Simulation summary

- thermal ALD of Ru on Ru(0001) from Ru(chd)(CO)3, then CH3CH(CH3)OH, doses: 10 Pa for 2 s then 100 Pa for 10 s, with 5 s purges, chd: 1,3-cyclohexadiene: a mean-field microkinetic model on rev-vdW-DF2 (worse than guessing on published processes) (remark: this model missed its lab check; the model has no sink for the precursor's carbon, so any that stays limits growth; by-products leave only because the model's crowding weakens their binding; unlimited, CVD-like growth from an endless supply of gas, with solid C favoured; may be a numerical spike) net Ru growth per cycle (200 °C) 7.2 atoms/nm²
- thermal ALD of RuSi on Ru/Si-terminated CsCl-type RuSi(110) from RuF5, then SiH3Cl, doses: 10 Pa for 2 s then 100 Pa for 10 s, with 5 s purges: a mean-field microkinetic model on optB88-vdW//rev-vdW-DF2 (worse than guessing on published processes) (remark: this model missed its lab check; some by-products' volatility is assumed; saturation is unsure, as dense layers rebuild the surface; self-limited growth, off the film's composition; the outcome rests on a by-product's vapour pressure, which is very unsure) net Ru growth per cycle (200 °C) 7.9 atoms/nm², net Si growth per cycle (200 °C) 0.00 atoms/nm²